DFT results

| crystal | space group | method | result |
|---|---|---|---|
| SrTeCl6 | R-3 | r²SCAN+rVV10 | electron density of states mass 3.2 m_e; effective density of conduction states at 300 K 1.4e+20 per cm³; distance to the next conduction band 0.17 eV; hole mass 5.4 m_e; hole density of states mass 12 m_e; effective density of valence states at 300 K 1e+21 per cm³ |
| PuAuFrSe3 | Cmcm | r²SCAN+rVV10 | electron density of states mass 7.5 m_e; effective density of conduction states at 300 K 5.1e+20 per cm³; distance to the next conduction band of its spin 0.00 eV; hole mass 1.9 m_e; hole density of states mass 2.9 m_e; effective density of valence states at 300 K 1.2e+20 per cm³ |
| Yb2(C3H2O6)3·6H2O | R32 | r²SCAN+rVV10 | electron density of states mass 19 m_e; effective density of conduction states at 300 K 2e+21 per cm³; distance to the next conduction band of its spin 0.00 eV; distance to the conduction bottom of the other spin 3.87 eV; hole mass 3.3 m_e; hole density of states mass 2.7 m_e |
| LaPS4 | P21/m | r²SCAN+rVV10 | electron density of states mass 0.71 m_e; effective density of conduction states at 300 K 1.5e+19 per cm³; distance to the next conduction band 0.82 eV; hole mass 1.5 m_e; hole density of states mass 2.2 m_e; effective density of valence states at 300 K 8e+19 per cm³ |
| BaZnF4 | Pnma | r²SCAN | electron density of states mass 0.53 m_e; effective density of conduction states at 300 K 9.7e+18 per cm³; distance to the next conduction band 0.47 eV; hole mass 5.6 m_e; hole density of states mass 8.2 m_e; effective density of valence states at 300 K 5.9e+20 per cm³ |
| C5H9Br4FeN2 | P21 | r²SCAN+rVV10 | electron density of states mass 16 m_e; effective density of conduction states at 300 K 1.6e+21 per cm³; distance to the next conduction band of its spin 0.00 eV; hole mass 5.4 m_e; hole density of states mass 8.4 m_e; effective density of valence states at 300 K 6.1e+20 per cm³ |
| Sr2CdAs2 | Cmc21 | r²SCAN+rVV10 | electron density of states mass 0.14 m_e; effective density of conduction states at 300 K 1.3e+18 per cm³; distance to the next conduction band 0.81 eV; hole mass 0.46 m_e; hole density of states mass 0.56 m_e; effective density of valence states at 300 K 1.1e+19 per cm³ |
| AgHgPS3 | Cc | r²SCAN | electron density of states mass 0.58 m_e; effective density of conduction states at 300 K 1.1e+19 per cm³; distance to the next conduction band 1.07 eV; hole mass 1.6 m_e; hole density of states mass 2.8 m_e; effective density of valence states at 300 K 1.2e+20 per cm³ |